CH₃CH₂CH₂* → CH₃CHCH₂* + H* on Ir(211) / harmonic transition-state theory on r²SCAN+rVV10//rev-vdW-DF2 (remark: the same calculation in rev-vdW-DF2 missed its lab check on barriers) / log₁₀ of the forward rate constant k_f (s⁻¹) at 200 °C: 11.9 / log₁₀ of the forward rate constant k_f (s⁻¹) at 300 °C: 12.1 / log₁₀ of the forward rate constant k_f (s⁻¹) at 400 °C: 12.2 / log10 k_b (s⁻¹ per site, unit coverages) at 300 °C: 4.3
the reaction RuCp2* → Ru(Cp)* + (Cp)* on Ru(0001) precovered with 1.9 (Cp) per nm², 1.59 nm² cell / harmonic transition-state theory on optB88-vdW//rev-vdW-DF2 (remark: the same calculation in rev-vdW-DF2 missed its lab check on clean surfaces' barriers; DFT didn't follow the whole path; may be too fast, as any rise to the separated fragments isn't counted) / log₁₀ of the forward rate constant k_f (s⁻¹) at 200 °C: -2.4 / log₁₀ of the forward rate constant k_f (s⁻¹) at 300 °C: 0.2 / log₁₀ of the forward rate constant k_f (s⁻¹) at 400 °C: 2.0 / log₁₀ of the reaction probability per gas-surface collision at 300 °C, without blocking by the layer: -9.5
dissociation step *CHCO → *CH + *CO on the (321) facet of Mo / harmonic transition-state theory on rev-vdW-DF2 (remark: this method missed its lab check on barriers; the saddle has no imaginary mode on a rigid slab) / log₁₀ of the forward rate constant k_f (s⁻¹) at 200 °C: 4.7 / log₁₀ of the forward rate constant k_f (s⁻¹) at 300 °C: 6.3 / log₁₀ of the forward rate constant k_f (s⁻¹) at 400 °C: 7.3 / log10 k_b (s⁻¹ per site, unit coverages) at 300 °C: 4.4
RhCl(PF₃)₂* dissociation into RhCl(PF₃)* and PF₃* on Rh(111) with 3.8 preadsorbed NH per nm², cell cross-section 1.57 nm^2 / harmonic transition-state theory on r²SCAN+rVV10//rev-vdW-DF2 (remark: the same calculation in rev-vdW-DF2 missed its lab check on clean surfaces' barriers; it may split as it lands; the slab's lower magnetic state isn't used; may be too fast, as any rise to the separated fragments isn't counted) / log₁₀ of the forward rate constant k_f (s⁻¹) at 200 °C: 10.8 / log₁₀ of the forward rate constant k_f (s⁻¹) at 300 °C: 11.1 / log₁₀ of the forward rate constant k_f (s⁻¹) at 400 °C: 11.3